- monoclinic Ta$_4$SeS$_7$ [Pm]: vdW-DF-cx (remark: doubtful: it includes the strain energy of another functional's geometry) mixing energy relative to TaSe$_2$ and TaS$_2$ in the R3m structure 1.737 meV per atom